Calculated properties

InAsS₃ [C2/m, no. 12], lattice parameters set to InSbS₃ values by HSE06+D3(BJ) → calculated band gap 1.7 eV
Sn2PtS4Se2 [C2/m], +0.5% biaxial strain in the (100) plane by r2SCAN meta-GGA → calculated band gap 0.7 eV